Calculations on the neutral point defect Va_Ni (12-fold site) in InNi5Te (space group P4/mmm) (28-atom supercell) with PBEsol+DMFT yield a highest long-lived on-site d-electron moment in the paramagnetic (PM) phase of 0.115 μ_B and a max. d-shell μ_inst of 1.001 μ_B. With r2SCAN+SOC, we obtain for Sn2Si5C (space group Cm) (remark: doubtful: it includes the strain energy of another functional's geometry) a ΔE_f of 0.2 eV/atom. With r2SCAN, we obtain for BiIn2S4 (space group Imma) a ΔE_f of -0.5 eV/atom. With HSE06, we obtain for the point defect Hg_Cd (3-fold site) in Cd4NaAs3 (space group R-3m) (1 in every 16 substituted) (remark: doubtful: it includes the strain energy of another functional's geometry) a substitution energy of 0.3 eV. With HSE06+D3(BJ), we obtain for a neutral Hf-on-Ta antisite in Hf2TaS5Te (space group P3m1) (36-atom cell) (remark: doubtful) a density of states within about 0.4 eV of the Fermi energy of 0.236 states/eV per atom. Calculations on the neutral point defect Pb_Te (next to 3 K, 1 Pb and 2 Zr) in ZrPbK2Te4 (space group P2/m) (32-atom supercell) with HSE06 yield a calculated max. energy gap near E_F of 0.813 eV and a calculated energy gap between occupied and unoccupied states of 0.813 eV. Calculations on a vanadium-on-Mo substitution in beta-Mn-type Al2Mo3C (1 in every 12 substituted) with r2SCAN yield a density of states within about 0.4 eV of the Fermi energy of 0.610 states/eV per atom. Calculations on Pt3YP(100) surface (space group I4mm) (7.9 Å thin film) with PBEsol yield a surface energy per unit area of 1.7 J/m^2. With PET-MAD-S 1.6 (machine-learned potential), we obtain for Al5InSb5As (space group Pm) a VRH shear modulus G of 26.30 GPa, a VRH Young's modulus of 67.44 GPa, a highest Gamma-point phonon wavenumber of the calculated cell of 340.9 cm^-1, an excess enthalpy over a mechanical mixture of Pm InAl5Sb6 and Pm InAl5As6 of 12.09 meV atom⁻¹, a Poisson's ratio ν_H in the Hill approximation of 0.282 and a Vickers hardness (empirical model) of 3.971 GPa. Calculations on the (001) surface of Ta10Nb (space group C2/m) (21.3 Å film) with PBEsol yield a surface energy per unit area of 2.9 J/m^2. With rev-vdW-DF2, we obtain for Sn2ZrS2Se4 (space group Cm) a volume of 25 Å3/atom. With r2SCAN+SOC, we obtain for the point defect Al_Sn in SnRh2Y (space group I4/mmm) (1 in every 8 substituted) a density of states within about 0.4 eV of the Fermi energy of 0.408 states/eV per atom. Calculations on a neutral Zn vacancy (site 2 of 3) in Cd5Zn3S8 (space group P3m1) (48-atom cell) with r2SCAN yield a mean outward displacement of first-shell atoms from the defect site of 0.121 Å and a greatest distance moved by any host atom of 0.187 Å. With PBEsol, we obtain for CaAg2Zn2 (space group I4/mmm) a ΔE_f of -0.2 eV/atom. Calculations on the point defect Pb_Ge in AlMo4GeC2 (space group P-6m2) (1 in every 4 substituted) with r2SCAN yield a density of states within about 0.4 eV of the Fermi energy of 0.561 states/eV per atom. Calculations on ordered AlP0.25As0.25Sb0.5 (space group P3m1) with HISS yield a calculated smallest direct gap of 1.314 eV and a hole eff. mass (directional harmonic avg.) of 0.282 m_e. With r2SCAN, we obtain for LaSc3As4Te4 (space group Pm) a volume of 24 Å3/atom. Calculations on Fe2P2O7(010) surface (space group C2/m) (4.0 Å thin film) with PBEsol yield a surface energy per unit area of 0.6 J/m^2. Calculations on Pt3Fe(10-10) surface (space group P6_3/mmc) (9.5 Å thin film) with HSE06 yield a calculated energy gap of 0.0 eV. With PET-OMat-S (machine-learned potential), we obtain for MnIrCoGe (space group F-43m) a ΔE_f of -0.2 eV/atom. Calculations on the point defect Ga_In (site 1 of 2) in HfIn2MgO6 (space group R3) (1 in every 8 substituted) with HSE06 (remark: doubtful: it includes the strain energy of another functional's geometry) yield a substitution energy of -0.5 eV. With LDA, we obtain for an ultrathin sheet of SnTaSe4 (space group C2/m) (1-layer-thick film) a calculated energy gap of 0.0 eV. With r2SCAN+D3(BJ), we obtain for Sr5BaS3I6 (space group Cm) (remark: doubtful) an electron effective mass of 0.82 m_e. With PBEsol+DMFT, we obtain for the (010) surface of CuHgO2 (space group C2/m) (4.5 Å film) a highest long-lived on-site d-electron moment in the paramagnetic (PM) phase of 0.027 μ_B, a max. d-shell μ_inst of 0.839 μ_B and a mass enhancement factor of 1.008. Calculations on Pb2AlHf5(101) surface (space group I4/mcm) (4.9 Å thin film) with r2SCAN yield a mean nearest-neighbour distance of 2.869 Å, a film thickness measured between the outermost atomic centers of 3.782 Å and a minimum atomic pair distance r_min of 2.649 Å. Calculations on NaRhS2 (space group P-3m1) with AM05 yield a VRH shear modulus G of 37.61 GPa, a VRH Young's modulus of 96.39 GPa, an elastic constant C11 of 151.1 GPa, an elastic constant C12 of 55.09 GPa, an elastic constant C13 of 41.88 GPa and an elastic constant C33 of 99.33 GPa. Calculations on Zn3Cu2Au4 (space group C2/m) with r2SCAN+SOC yield a volume of 15 Å3/atom. With HISS, we obtain for Zn2CdO3(100) surface (space group I-4m2) (5.0 Å thin film) a calculated smallest direct gap of 2.885 eV. Calculations on ordered LaTe0.25Se0.5S1.25 (space group P1) with PET-OMAD-S (machine-learned potential) yield a ΔE_f of -1.6 eV/atom. Calculations on InBiO3 (space group Pnma) with r2SCAN-L (remark: doubtful: it includes the strain energy of another functional's geometry) yield a ΔE_f of -1.5 eV/atom. Calculations on GaMnIrFe (space group F-43m) with OFR2 yield a volume of 13 Å3/atom. With PET-MAD-S 1.6+D3(BJ) (machine-learned potential), we obtain for the point defect Sc_Zn in LN-type SnZnO3 (1 in every 8 substituted) a substitution energy of -4.9 eV.